When the CHF₃/amorphous SiO₂ adsorption system, dried surface with strained, exposed silicon and 1.4 free OH per nm² (0.69 intact molecules per nm²) is calculated with HSE06-D3//r2SCAN+rVV10 (remark: the same calculation in r2SCAN+rVV10 missed its lab check; one small patch, and a learned potential made the glass; the surface is metastable, as it has a lower form), the adsorption energy (negative if bound) is -0.37 eV.